DFT results

RPBE on rescaled r2SCAN geometries gives an extra O atom in amorphous MoN (in one cell, at the most stable site, with nearby atoms Mo 1.96, Mo 2.01, Mo 2.31 Å away, without zero-point energy) (remark: not checked against measurements; a most stable site has a host atom moved to another place, and a lower one may have been missed; a learned potential made the glass) a solution energy E_sol at the lowest-energy site (per atom, referenced to triplet O2 gas) of -2.67 eV.